Calculated properties

With r²SCAN, we obtain for MgF2 [Pa-3] an average second-order on-site IFC of Mg atoms of 174 N/m and an average second-order on-site IFC of F atoms of 128 N/m.
Calculations on AuVS2 [P63/mmc] with r²SCAN yield an average second-order on-site IFC of Au atoms of 107 N/m, an average second-order on-site IFC of V atoms of 278 N/m and an average second-order on-site IFC of S atoms of 223 N/m.
With r²SCAN, we obtain for rhombohedral InHf2(PO4)3 [R-3c] an average second-order on-site IFC of In atoms of 22 N/m, an average second-order on-site IFC of Hf atoms of 407 N/m, an average second-order on-site IFC of P atoms of 1015 N/m and an average second-order on-site IFC of O atoms of 352 N/m.
With r²SCAN, we obtain for hexagonal SmPd2Al3 [P6/mmm] an average second-order on-site IFC of Sm atoms of 100 N/m, an average second-order on-site IFC of Pd atoms of 98 N/m and an average second-order on-site IFC of Al atoms of 116 N/m.